DFT results

monoclinic Sc2AlNbO7 (space group Cm) by HSE12 -> median energy of the optical transitions 10.39 eV